DFT results

At the hybrid DFT (HSE06) level, a neutral In-on-Al antisite (site 2 of 5) in In2Al5AsSb6 in Imm2 (28-atom cell) shows a mean outward relaxation of the nearest neighbours around the defect of 0.115 Å and a largest atomic shift in the host crystal of 0.117 Å.
According to DFT (r2SCAN), a neutral Nb-on-Hf antisite in Hf2NbC3 in P-3m1 (24-atom cell) has a mean outward relaxation of the nearest neighbours around the defect of -0.025 Å and a largest atomic shift in the host crystal of 0.027 Å.